Computed values

EuHP4O12 in P-1, triclinic by r2SCAN -> 5d orbital population per Eu atom (occupied states) 1.1, centre of gravity of the occupied Eu 5d states with respect to the top of the valence band -3.50 eV, 4f orbital population per Eu atom (occupied states) 6.1, centre of gravity of the occupied Eu 4f states with respect to the top of the valence band -0.68 eV, 1s orbital population per H atom (occupied states) 0.4, centre of gravity of the occupied H 1s states with respect to the top of the valence band -7.72 eV
EuSnP in P4/nmm, tetragonal by r2SCAN+rVV10 -> 5d orbital population per Eu atom (occupied states) 1.6, 4f orbital population per Eu atom (occupied states) 6.8, band center ε_4f − E_F of occupied Eu states -0.37 eV, 5s orbital population per Sn atom (occupied states) 1.4, band center ε_5s − E_F of occupied Sn states -7.48 eV, 5p orbital population per Sn atom (occupied states) 2.4
Ba3CoNb2O9 in P-3m1 by r2SCAN+U -> 5p orbital population per Ba atom (occupied states) 5.9, centre of gravity of the occupied Ba 5p states with respect to the top of the valence band -10.84 eV, 3d orbital population per Co atom (occupied states) 7.2, centre of gravity of the occupied Co 3d states with respect to the top of the valence band -2.48 eV, 4d orbital population per Nb atom (occupied states) 2.6, centre of gravity of the occupied Nb 4d states with respect to the top of the valence band -3.83 eV
La8RhIr3Au4 in R-3m, rhombohedral by r2SCAN -> 5d orbital population per La atom (occupied states) 2.1, band center ε_5d − E_F of occupied La states -2.51 eV, 4f orbital population per La atom (occupied states) 0.2, band center ε_4f − E_F of occupied La states -2.19 eV, 4d orbital population per Rh atom (occupied states) 8.4, band center ε_4d − E_F of occupied Rh states -2.34 eV
Cs2PbCu2Br6 in C2/m, monoclinic by r2SCAN+rVV10 -> 5p orbital population per Cs atom (occupied states) 6.0, centre of gravity of the occupied Cs 5p states with respect to the top of the valence band -8.16 eV, 6s orbital population per Pb atom (occupied states) 2.0, centre of gravity of the occupied Pb 6s states with respect to the top of the valence band -7.48 eV, 6p orbital population per Pb atom (occupied states) 1.4, 3d orbital population per Cu atom (occupied states) 9.8
VNi2Ru in I-4m2, tetragonal by r2SCAN -> 3d orbital population per V atom (occupied states) 3.9, band center ε_3d − E_F of occupied V states -2.24 eV, 3d orbital population per Ni atom (occupied states) 8.8, band center ε_3d − E_F of occupied Ni states -2.25 eV, 4d orbital population per Ru atom (occupied states) 7.4, band center ε_4d − E_F of occupied Ru states -2.92 eV
La3Mg4Ir4 in Immm, orthorhombic by r2SCAN -> 5d orbital population per La atom (occupied states) 2.3, band center ε_5d − E_F of occupied La states -2.64 eV, 4f orbital population per La atom (occupied states) 0.2, band center ε_4f − E_F of occupied La states -1.76 eV, 5d orbital population per Ir atom (occupied states) 8.4, band center ε_5d − E_F of occupied Ir states -2.12 eV
Rb2USi4O12 in P-1, triclinic by r2SCAN -> 4p orbital population per Rb atom (occupied states) 6.0, centre of gravity of the occupied Rb 4p states with respect to the top of the valence band -8.67 eV, 6d orbital population per U atom (occupied states) 1.7, centre of gravity of the occupied U 6d states with respect to the top of the valence band -2.93 eV, 5f orbital population per U atom (occupied states) 2.6, centre of gravity of the occupied U 5f states with respect to the top of the valence band -1.40 eV
ZnMnCr4S8 in F-43m by r2SCAN -> 3d orbital population per Zn atom (occupied states) 10, centre of gravity of the occupied Zn 3d states with respect to the top of the valence band -6.84 eV, 3d orbital population per Mn atom (occupied states) 5.3, centre of gravity of the occupied Mn 3d states with respect to the top of the valence band -2.62 eV, 3d orbital population per Cr atom (occupied states) 4.7, centre of gravity of the occupied Cr 3d states with respect to the top of the valence band -2.25 eV
InSb2Se in R3m, rhombohedral by r2SCAN+rVV10 -> 5s orbital population per In atom (occupied states) 1.3, band center ε_5s − E_F of occupied In states -4.99 eV, 5p orbital population per In atom (occupied states) 1.6, 5s orbital population per Sb atom (occupied states) 1.7, band center ε_5s − E_F of occupied Sb states -9.08 eV, 5p orbital population per Sb atom (occupied states) 3.1
Ba3Lu2Zn5O11 in F-43m by r2SCAN -> 3d orbital population per Zn atom (occupied states) 9.9, centre of gravity of the occupied Zn 3d states with respect to the top of the valence band -4.76 eV, 2p orbital population per O atom (occupied states) 5.3, centre of gravity of the occupied O 2p states with respect to the top of the valence band -2.27 eV
Sr2ScRhO6 in Fm-3m, cubic by r2SCAN -> 3d orbital population per Sc atom (occupied states) 1.3, band center ε_3d − E_F of occupied Sc states -3.49 eV, 4d orbital population per Rh atom (occupied states) 6.6, band center ε_4d − E_F of occupied Rh states -4.56 eV, 2p orbital population per O atom (occupied states) 5.0, band center ε_2p − E_F of occupied O states -2.94 eV
ScCu4Zn2Al in R-3m, rhombohedral by r2SCAN -> 3d orbital population per Sc atom (occupied states) 2.2, band center ε_3d − E_F of occupied Sc states -2.30 eV, 3d orbital population per Cu atom (occupied states) 9.7, band center ε_3d − E_F of occupied Cu states -3.65 eV, 3d orbital population per Zn atom (occupied states) 10, band center ε_3d − E_F of occupied Zn states -7.63 eV
BaAg2Ga5 in Immm, orthorhombic by r2SCAN -> 4p orbital population per Ga atom (occupied states) 2.2, band center ε_4p − E_F of occupied Ga states -3.32 eV
SrPtIn5 in P4/mmm, tetragonal by r2SCAN -> 5d orbital population per Pt atom (occupied states) 9.0, band center ε_5d − E_F of occupied Pt states -3.65 eV, 5s orbital population per In atom (occupied states) 1.2, band center ε_5s − E_F of occupied In states -5.41 eV, 5p orbital population per In atom (occupied states) 2.0, band center ε_5p − E_F of occupied In states -3.06 eV
C12H15ClFN in P21 by r2SCAN+rVV10 -> 2p orbital population per C atom (occupied states) 2.8, centre of gravity of the occupied C 2p states with respect to the top of the valence band -4.32 eV, 1s orbital population per H atom (occupied states) 0.6, centre of gravity of the occupied H 1s states with respect to the top of the valence band -5.34 eV, 2p orbital population per N atom (occupied states) 3.5, centre of gravity of the occupied N 2p states with respect to the top of the valence band -7.16 eV
Ni4IrCu in C2/m by r2SCAN -> 3d orbital population per Ni atom (occupied states) 8.8, band center ε_3d − E_F of occupied Ni states -2.10 eV, 5d orbital population per Ir atom (occupied states) 8.1, band center ε_5d − E_F of occupied Ir states -3.56 eV, 3d orbital population per Cu atom (occupied states) 9.7, band center ε_3d − E_F of occupied Cu states -3.09 eV
Ti2FeGe2 in C2/m by r2SCAN -> 3d orbital population per Ti atom (occupied states) 3.0, band center ε_3d − E_F of occupied Ti states -1.79 eV, 3d orbital population per Fe atom (occupied states) 6.9, band center ε_3d − E_F of occupied Fe states -2.39 eV, 4s orbital population per Ge atom (occupied states) 1.4, band center ε_4s − E_F of occupied Ge states -9.54 eV
RhBiSb in P21/c by r2SCAN -> 4d orbital population per Rh atom (occupied states) 8.4, band center ε_4d − E_F of occupied Rh states -2.74 eV, 6s orbital population per Bi atom (occupied states) 1.8, band center ε_6s − E_F of occupied Bi states -10.96 eV, 6p orbital population per Bi atom (occupied states) 3.1, band center ε_6p − E_F of occupied Bi states -2.84 eV
Na3EuTi2Nb2O12 in P1 by r2SCAN -> 4d orbital population per Nb atom (occupied states) 2.5, centre of gravity of the occupied Nb 4d states with respect to the top of the valence band -3.69 eV, 2p orbital population per O atom (occupied states) 4.9, centre of gravity of the occupied O 2p states with respect to the top of the valence band -2.19 eV
Pd8InGe2 in Immm, orthorhombic by r2SCAN -> 4s orbital population per Ge atom (occupied states) 1.4, band center ε_4s − E_F of occupied Ge states -9.29 eV, 4p orbital population per Ge atom (occupied states) 2.7, band center ε_4p − E_F of occupied Ge states -4.18 eV
SrPd4In6 in I-42m by r2SCAN -> 4d orbital population per Pd atom (occupied states) 9.3, band center ε_4d − E_F of occupied Pd states -3.21 eV, 5s orbital population per In atom (occupied states) 1.2, band center ε_5s − E_F of occupied In states -5.32 eV, 5p orbital population per In atom (occupied states) 2.0, band center ε_5p − E_F of occupied In states -2.69 eV
Ba3Cu2In9 in Immm, orthorhombic by r2SCAN -> 5p orbital population per In atom (occupied states) 2.4, band center ε_5p − E_F of occupied In states -2.56 eV
RbKSeO3 in P-3m1 by r2SCAN -> 4p orbital population per Rb atom (occupied states) 6.0, centre of gravity of the occupied Rb 4p states with respect to the top of the valence band -9.34 eV, 3p orbital population per K atom (occupied states) 6.0, centre of gravity of the occupied K 3p states with respect to the top of the valence band -11.65 eV, 4p orbital population per Se atom (occupied states) 2.2, centre of gravity of the occupied Se 4p states with respect to the top of the valence band -4.41 eV